rhombohedral As1 La1 O1 Zn1 (R-3m, #166) / r2SCAN / modulus of elasticity in shear: 48 GPa / E: 122 GPa
tetragonal Nb1 Sb2 Ti1 Zr2 (P-4m2, #115) / r2SCAN / modulus of elasticity in shear: 32.1 GPa / E: 89.1 GPa
monoclinic B5 H2 In1 O10 (C2, #5) / r2SCAN / modulus of elasticity in shear: 114 GPa / E: 287 GPa
orthorhombic B6 Lu1 Mn2 (Immm, #71) / r2SCAN / modulus of elasticity in shear: 173.7 GPa / E: 409 GPa
hexagonal F1 La1 Se1 (P63/mmc, #194) / r2SCAN / modulus of elasticity in shear: 45 GPa / E: 115 GPa
triclinic Ga2 Pb1 S6 Si1 (P1, #1) / r²SCAN+rVV10 / modulus of elasticity in shear: 16 GPa / E: 40 GPa
Na24BeTe7F12 (P-43m) / r2SCAN / modulus of elasticity in shear: 23 GPa / E: 57 GPa
tetragonal Br4 Li1 Na1 Zn1 (I-4, #82) / r²SCAN+rVV10 / modulus of elasticity in shear: 4.9 GPa / E: 13.4 GPa
hexagonal B2 Co3 Y1 (P6/mmm, #191), no spin / r2SCAN / modulus of elasticity in shear: 134 GPa / E: 335 GPa
Na2Pd3AgIn2 (P-4m2) / r2SCAN / modulus of elasticity in shear: 16.8 GPa / E: 47.3 GPa
hexagonal ordered NaLiSe0.5S0.5 (P-6m2, #187) / r²SCAN+rVV10 / modulus of elasticity in shear: 23.4 GPa / E: 56.7 GPa
ferroelectric LiTaO3 (R3c) / r2SCAN / modulus of elasticity in shear: 93 GPa / E: 226 GPa; vs experiment: shear modulus 92.02 GPa (trigonal, 298 K, Hill average of single-crystal elastic constants), Young's modulus 200 GPa (approximate value)
orthorhombic Al1 B4 Cr4 (Immm, #71) / r2SCAN / modulus of elasticity in shear: 219.4 GPa / E: 519 GPa
orthorhombic Fr1 O6 Ta1 U1 (Imma, #74), no spin / r2SCAN / modulus of elasticity in shear: 61.9 GPa / E: 154 GPa
triclinic Na2 Si1 Te4 (P-1, #2) / r²SCAN+rVV10 / modulus of elasticity in shear: 4.2 GPa / E: 11.2 GPa
trigonal Al1 In1 Mo1 O6 (P321, #150) / r²SCAN+U / modulus of elasticity in shear: 84.1 GPa / E: 220 GPa